Calculated properties

* Ti₂CdC in R3m, No. 160: hybrid DFT (HSE06) mean atomic volume 15 Å3/atom
* Sn₄ScZrY₂ in Cm, No. 8: DFT (PBEsol) mean atomic volume 25 Å3/atom
* SnThK₂SeS₃ in Pm, No. 6: PET-OMat-S (machine-learned potential) mean atomic volume 29 Å3/atom
* GaRe in P2₁3, No. 198: MS1 mean atomic volume 14 Å3/atom
* YInLi₂Se₄ in P2/m, No. 10: DFT (PBEsol) mean atomic volume 22 Å3/atom
* NiCo₃PdPt in R3m, No. 160: DFT (r2SCAN) mean atomic volume 12 Å3/atom
* In₂AuAgSe₄ in I4̄, No. 82: hybrid DFT (HSE06) mean atomic volume 28 Å3/atom
* GaInBP₃ in P6₃mc, No. 186, -2% equibiaxial strain in (0001): PET-OMAD-S (machine-learned potential) mean atomic volume 18 Å3/atom
* AgCu2Pt in I-4m2: EAM (force field) mean atomic volume 14 Å3/atom
* Zn3SSeTe in Imm2: DFT (r2SCAN) mean atomic volume 23 Å3/atom
* BiHfLaO₆ in P312, No. 149: hybrid DFT (HSE06) mean atomic volume 15 Å3/atom
* NiCo₇Ti₄ in P2/m, No. 10, at a pressure of 20 GPa: hybrid DFT (HSE06) mean atomic volume 11 Å3/atom
* GaTa₂C in R3̄m, No. 166: GAM mean atomic volume 14 Å3/atom
* ZnSn₂PbSe₂S₂ in Cm, No. 8: r2SCAN+rVV10+SOC mean atomic volume 26 Å3/atom
* PtCuIrNb in Pmmm, No. 47: MACE-MPA-0 (machine-learned potential) mean atomic volume 15 Å3/atom
* Ag₂Nb₃ in I4/mmm, No. 139: optB88-vdW mean atomic volume 18 Å3/atom